Computed values

Formula & System & Theory & Remark & NQCC C_Q for Ga-71 [MHz] & Quadrupolar asymmetry \\
\hline
a-InGaZnO4 at a low density of 5.24 g/cm³ & Ga atom (neighbours O at 1.85, 1.85, 1.86 and 1.93 Å; nearest metal Ga at 3.02 Å; 2.45 Å from the defect) at interstitial H (charge +1; as a hydroxyl; nearest metals Ga at 2.5 Å, Zn at 2.7 Å, In at 2.9 Å, Ga at 3.0 Å and In at 3.0 Å) & HSE06 on r2SCAN geometries & such values missed their lab check; a learned potential made the glass & 21.5 & 0.46 \\